Computed values

[PBEsol ΔSCF on r2SCAN+rVV10 geometries] a-HfO2 with OH coverage of 6.7 nm⁻², surface Hf atom (bonded to 6 O, and to Cl of the adsorbate; 3.2 Å below the adsorbate-free surface's top heavy atom) beside reacted SiCl4 (split into Cl3Si (on O) and Cl (on Hf)), areal coverage of 0.84 per square nanometer (remark: its lab check passed, but had no case like this; one small patch, and a learned potential made the glass; its calibration, in a metal, may not carry over; other products may be lower; less sure for a transition metal in a compound): core-level Hf 4f7/2 binding energy (from the vacuum level of the adsorbate-free surface, calibrated to one measured line) = 20.48 eV